Simulation summary

compound; case; theory; remark; core-level Rh 3d5/2 binding energy (from the Fermi level, calibrated to one measured line) [eV]; core-level Rh 3d5/2 binding-energy shift (relative to the substrate's own line) [eV]; initial-state part of the Rh 3d5/2 shift (relative to the substrate's own line) [eV]; final-state (screening) part of the Rh 3d5/2 shift (relative to the substrate's own line) [eV]
clean Rh(111); "surface Rh atom (bonded to 9 Rh, and to W of the adsorbate; 0.1 Å above the adsorbate-free surface's top heavy atom) beside intact adsorbed WF6, areal coverage of 1.01 per square nanometer"; r²SCAN ΔSCF on r²SCAN+rVV10 geometries; its lab check passed, but had no case like this; 307.31; 0.09; -0.42; 0.51